When a neutral Lu vacancy in NaLuRuH6 (F-43m) (36-atom cell) is calculated with DFT (PBEsol), the cell spin magnetic moment is 3 Bohr magnetons and the max. atomic spin moment ms is 0.539 Bohr magnetons.
We ran DFT-LDA on a neutral P monovacancy (V_P) (site 3 of 8) in ordered Ga0.625Al0.375P (No. 6) (supercell size: 32 atoms) (remark: doubtful) and found that its cell spin magnetic moment is 0.000 Bohr magnetons and its max. atomic spin moment ms is 0.000 Bohr magnetons.
We ran r²SCAN+D3(BJ) on Bi substituting for Te (Bi_Te) (site 1 of 4) in ordered In0.25Al0.75Te (No. 186) (substitution level 1/24) (remark: doubtful: the moment doesn't fit the electron count, so bands are partly filled on this k-mesh) and found that its cell spin magnetic moment is 0.556 Bohr magnetons and its max. atomic spin moment ms is 0.085 Bohr magnetons.
We ran DFT (PBEsol) on Se substituting for Br in CsGeBiBr6 (P312) (1 in 18) and found that its cell spin magnetic moment is 1 Bohr magnetons and its max. atomic spin moment ms is 0.229 Bohr magnetons.